Calculations on a Ni_Al center in alpha-alumina (R-3c) (charge -1, spin 1, about C3 symmetry, nucleus: Al with 6 O at 1.83 to 2.01 Å, 2.76 Å from the atom with the most spin, mean of 3 alike) with r2SCAN on HSE06 geometries yield a ²⁷Al quadrupolar coupling constant of 1.61 MHz and a Voronoi spin population of the atom of -0.001 electrons.